[r2SCAN ΔSCF on HSE06 geometries] a-SiO2/a-InGaZnO4 stack (model 2), O atom (bonded to 1 H at 0.98 Å, 1 Si at 1.67 Å and 1 Zn at 2.13 Å; bonded to the added H; 0.1 Å into the amorphous InGaZnO4 from the interface) at an O vacancy with added H (charge +3; 0.6 Å into the amorphous InGaZnO4 from the interface) in a stack (remark: atoms' shifts narrowly missed their lab check; one small model of the interface; includes a wider rearrangement of the stack; atoms move off their sites; the passivant doesn't stay bonded at the defect): XPS binding-energy shift of O 1s from the same atom's defect-free value = 3.22 eV
[HSE06 ΔSCF on r2SCAN geometries] a-GaZnO (Ga:Zn = 1:1), O atom (of a hydroxyl; neighbours Ga at 1.89 Å (which has 4 O), Ga at 1.92 Å (4 O); H at 0.982 Å; 0.98 Å from the defect) at interstitial H (charge +1; as a hydroxyl; nearest metals Ga at 2.4 Å, Ga at 2.5 Å, Ga at 2.6 Å, Zn at 2.9 Å and Zn at 3.1 Å) (remark: a learned potential made the glass; includes a lasting rearrangement of the glass; without the cell's charged background, about 0.2 eV higher per unit of positive charge): O 1s core-level binding energy shift relative to the O average in the defect-free film = 1.92 eV
[RPBE ΔSCF on r2SCAN+rVV10 geometries] bare Al(111), O atom (in OH; bonded to H, and to 2 Al of the surface) of the adsorbed product of the step H2O → OH* + H* (H2O dissociates at a bond to H), coverage 0.91 per nm² (remark: not checked against measurements; the product may have lower forms): XPS chemical shift of O 1s vs. O bonded to 2 H in H2O(g) (adsorbate-free surface work function added) = -4.01 eV
[HSE06 ΔSCF on r2SCAN geometries] amorphous mixed oxide of indium, gallium and zinc in the atomic proportions 1:2:1, O atom (of a hydroxyl; neighbours Ga at 1.87 Å (which has 4 O), Zn at 2.10 Å (5 O); H at 0.985 Å; 0.98 Å from the defect) at interstitial H (charge +1; as a hydroxyl; nearest metals Ga at 2.4 Å, Ga at 2.8 Å, Ga at 2.8 Å, Zn at 2.8 Å and Ga at 2.9 Å) (remark: a learned potential made the glass; includes a lasting rearrangement of the glass; without the cell's charged background, about 0.2 eV higher per unit of positive charge): O 1s core-level binding energy shift relative to the O average in the defect-free film = 1.20 eV
[PBEsol ΔSCF on HSE06 geometries] Si(001) channel with La-doped HfO2/SiO2 as gate dielectric, O atom (bonded to 2 Hf at 2.00 to 2.01 Å and 1 La at 2.32 Å; 4.9 Å from the defect's centre; 2.3 Å into the amorphous HfO2 from the SiO2/HfO2 interface nearest the channel's upper face) at an O vacancy with added H (charge +1; at the SiO2/HfO2 interface nearest the channel's upper face) in a stack (remark: atoms' shifts narrowly missed their lab check; one small model of the interface; includes a wider rearrangement of the stack; atoms move off their sites; includes this model's interface dipole): O 1s BE shift vs. the mean BE inside defect-free a-SiO2 on the channel's top surface = -2.25 eV, initial-state effect on the O 1s core-level shift relative to the mean O 1s line of pristine amorphous SiO2 on the channel's upper face = -0.98 eV, screening contribution to the O 1s CLS vs. the mean line in defect-free amorphous SiO2 on the upper face of the channel = -1.27 eV
[LAK ΔSCF on r2SCAN geometries] amorphous mixed oxide of indium, gallium and zinc in the atomic proportions 2:3:1, O atom (of a hydroxyl; neighbours Ga at 2.10 Å (which has 6 O), In at 2.29 Å (6 O), Zn at 2.32 Å (5 O); H at 0.989 Å; 0.99 Å from the defect) at interstitial H (charge +1; as a hydroxyl; nearest metals Ga at 2.5 Å, Zn at 2.6 Å, Zn at 2.8 Å, In at 2.9 Å and In at 2.9 Å) (remark: a learned potential made the glass; without the cell's charged background, about 0.2 eV higher per unit of positive charge): O 1s core-level binding energy shift relative to the O average in the defect-free film = 1.02 eV
[r2SCAN ΔSCF] monoclinic ZrO2 (P21/c), Hf on Zr's site next to Y on Zr's site, charge -1, atom: O with 2 Zr at 2.14 to 2.22 Å, 1 Hf at 2.18 Å and 1 Y at 2.25 Å, 2.2 Å from the defect (remark: such values missed their lab check): oxygen 1s core-electron binding energy minus its value at the same site in the defect-free lattice = -0.27 eV, O 1s core-level shift with respect to the site-averaged pristine bulk value = -0.04 eV, O 1s initial-state CLS vs. the equivalent site in defect-free bulk = -0.37 eV, final-state term of the O 1s CLS (referenced to the equivalent site in the defect-free bulk) = 0.10 eV
[LAK ΔSCF on r2SCAN geometries] amorphous mixed oxide of indium, gallium and zinc in the atomic proportions 1:4:1, O atom (neighbours Ga at 1.83 Å (which has 4 O), Zn at 1.95 Å (4 O), Ga at 1.96 Å (3 O); 2.96 Å from the defect) at an O vacancy with one H 2.0 Å away (charge -1; as H on metal; the missing O was bonded to 1 In and 2 Ga; the metals nearest to the vacant site are Ga at 1.5 Å, In at 1.6 Å, Ga at 2.3 Å, Ga at 3.3 Å and Zn at 3.6 Å) (remark: not checked against measurements; a learned potential made the glass; metals trap two of the electrons, and in HSE06 such forms are almost never as stable as charge +1; without the cell's charged background, about 0.2 eV higher per unit of positive charge): O 1s core-level binding energy shift relative to the O average in the defect-free film = 0.27 eV